Simulation summary

We ran DFT (PBE) on the (10-10) facet of stumpflite (PtSb) (7.3 Å film) and found that its surface energy is 0.6 J/m2.
We ran DFT (PBE) on the (110) facet of cubic intermetallic CoCuAl (F-43m, cubic) (5.9 Å film) (remark: doubtful) and found that its magnetic moment is 0.3 μB/atom.
When a nanosheet of delta-gallium monoselenide (4 layers) is calculated with MACE-MPA-0+D3(BJ) (machine-learned potential), the cleavage energy is 0.3 J/m2.
When P substituting for Te (PTe) in orthorhombic W2S3Te (Pmn21, orthorhombic) (1 in 4) is calculated with PBE+D3(BJ), the lattice constant a is 3.222 Å, the lattice constant b is 5.563 Å, the lattice constant c is 12.47 Å, the mean distance from the doped site to its 3 nearest neighbours is 2.433 Å and the change in volume per atom is -2.533 %.
When a neutral vacancy on the Ti sublattice (VTi) in trigonal zirconium titanium sulfide ZrTiS4 (P-3m1, trigonal) (24-atom cell, from the pure elements) is calculated with SCAN (remark: doubtful: it includes the strain energy of another functional's geometry), the formation energy is 8.1 eV.
We ran WC on monoclinic BaCaLiMgZn2 (Pm, monoclinic) and found that its density of states within about 0.4 eV of the Fermi level is 0.667 states/eV per atom.
When a neutral P vacancy in NbP (P-6m2) (36-atom cell) is calculated with DFT (PBEsol), the mean outward shift of the defect site's first shell of neighbours is 0.003 Å and the largest shift of a host atom is 0.032 Å.
We ran PW91 on the (11-20) surface of Ga2AlSb3 (P3m1) (8.8 Å film) and found that its ionization potential is 4.5 eV.
When monoclinic intermetallic PtNi6 (C2/m, monoclinic) is calculated with DFT (PBE), the density of states within about 0.2 eV of the Fermi level is 1.588 states/eV per atom, the spin polarisation near the Fermi level is -77.37 % and the largest spin moment on one atom is 0.684 μB.
When the (100) facet of FeB-type titanium monosilicide (Pnma, orthorhombic) (9.8 Å film) is calculated with DFT (PBE), the work function is 3.0 eV.
When WN (P63mc) is calculated with PET-OMat-S (machine-learned potential), the formation energy is -0.2 eV/atom. As measured, WN (phase not stated) has a formation enthalpy of -24 kJ/mol.
We ran DFT (r2SCAN) on the (001) facet of monoclinic AlNO4 (P21, monoclinic) (7.9 Å film) (remark: doubtful: it includes the strain energy of another functional's geometry) and found that its surface energy is -1.0 J/m2.
When the (111) facet of L12 Pt3Mn (Pm-3m, cubic) (9.1 Å film) is calculated with RPBE, the work function is 5.0 eV.
When 1T-lithium titanium disulfide is calculated with DFT (PBE) (remark: doubtful: it includes the strain energy of another functional's geometry), the formation energy is -1.4 eV/atom.
When monoclinic GaAl3PAs3 (Cm, monoclinic) is calculated with DFT (PBE), the calculated band gap is 1.4 eV.
We ran DFT (PBE) on the (100) facet of orthorhombic manganese vanadium oxide MnVO4 (Pmn21, orthorhombic) (5.7 Å film) and found that its electron affinity is 5.4 eV.